First-principles data

| crystal | space group | theory | remark | computed band gap [eV] |
|---|---|---|---|---|
| RbNd₂CuS₄ | Cmcm, No. 63 | HSE06 hybrid DFT | 4f levels left out | 1.83 |
| ZrSn | Pnma, No. 62 | HSE06 hybrid DFT | - | 0.00 |
| C₁₈H₈CuF₄N₂O₄ | P-1, No. 2 | HSE06 hybrid DFT | - | 3.71 |
| SrEu₂NpO₆ | C2/m, No. 12 | r2SCAN meta-GGA | - | 0.00 |
| Zr₂Pt₂AlSb | I-42d, No. 122 | HSE06 hybrid DFT | - | 1.44 |
| Zr₃Fe₄As₄ | Pm, No. 6 | HSE06 hybrid DFT | - | 0.00 |
| La₂CrTaN₅ | P2₁, No. 4 | r2SCAN meta-GGA | - | 0.30 |
| Y₂Tc₂O₇ | Fd-3m, No. 227 | r2SCAN meta-GGA | - | 1.51 |
| ScAu₂Al₂ | P4/nmm, No. 129 | r2SCAN meta-GGA | - | 0.00 |
| C₅H₄BrClCuN | P2₁/c, No. 14 | r2SCAN+rVV10 | - | 1.59 |
| Cs₂CuAuBr₂Cl₄ | I4/mmm, No. 139 | r2SCAN+rVV10 | - | 0.39 |
| TlP₂ | P2₁/c, No. 14 | HSE06 hybrid DFT | - | 0.50 |
| Ba₃Pt₄Sb₄ | Immm, No. 71 | HSE06 hybrid DFT | - | 0.00 |
| Ca2SCl2 | R-3m | HSE06 hybrid DFT | - | 4.86 |
| Rb₃Na₂AuSb₂ | R-3m, No. 166 | HSE06 hybrid DFT | - | 1.40 |
| Cs₂Mg₃S₄ | Ibam, No. 72 | HSE06 hybrid DFT | - | 4.53 |